Calculated properties

Ta<sub>3</sub>Zn [Pm-3n]
functional: SevenNet-0 (machine-learned potential)
heat of formation: 0.0 eV per atom

Mo<sub>2</sub>Ni<sub>3</sub>Pt<sub>3</sub> [R-3m], 1:1 superlattice
functional: rev-vdW-DF2
remark: doubtful: it includes the strain energy of another functional's geometry
heat of formation: 0.0 eV per atom

Al<sub>3</sub>CuPt [P2/c], 2:2 superlattice
functional: DFT-r2SCAN
heat of formation: -0.7 eV per atom

CrHfC2 [I41/amd]
functional: SevenNet-l3i5 (machine-learned potential)
heat of formation: -0.2 eV per atom

GeScTi [P4/nmm]
functional: DFT-r2SCAN
heat of formation: -0.8 eV per atom

FeLiSnTa [F-43m]
functional: DFT-r2SCAN
heat of formation: -0.1 eV per atom

MgTaPtAu [P4mm], 3 + 3 superlattice
functional: OFR2
heat of formation: -0.5 eV per atom

Ir<sub>2</sub>Sb<sub>2</sub>ScTa [Pmn2<sub>1</sub>]
functional: PET-MAD-S 1.6 (machine-learned potential)
heat of formation: -0.8 eV per atom

IrRu<sub>2</sub>Zr<sub>3</sub> [P4/mmm]
functional: r²SCAN+rVV10
remark: doubtful: it includes the strain energy of another functional's geometry
heat of formation: -0.8 eV per atom

ordered GaTe<sub>0.25</sub>Se<sub>0.25</sub>S<sub>0.5</sub> [P3m1], 3:3 superlattice
functional: rev-vdW-DF2
heat of formation: -0.5 eV per atom

ordered Mg<sub>0.5</sub>Zn<sub>0.5</sub>SnSb<sub>2</sub> [I-4], 1:1 superlattice
functional: DFT (LDA)
remark: doubtful: it includes the strain energy of another functional's geometry
heat of formation: -0.1 eV per atom

Sc3GeS2 [Immm]
functional: DFT-PBEsol
heat of formation: -1.7 eV per atom

Br<sub>3</sub>Cs<sub>2</sub>I<sub>3</sub>Mo [P-3m1], 2:2 superlattice
functional: DFT-r2SCAN
heat of formation: -1.3 eV per atom

AuBaP [I-4m2]
functional: r²SCAN+SOC
remark: doubtful: it includes the strain energy of another functional's geometry
heat of formation: -1.0 eV per atom

BW<sub>2</sub> [I4/mcm]
functional: DFT-HSE06
heat of formation: -0.3 eV per atom
lab value: formation enthalpy -65.3 kJ/mol, or -0.226 eV/atom (tetragonal C16 CuAl2-type, 298 K)

ordered SrYO<sub>2</sub>I<sub>0.5</sub>Br<sub>0.5</sub> [P4mm], 1:1 superlattice
functional: MACE-MPA-0 (machine-learned potential)
heat of formation: -2.9 eV per atom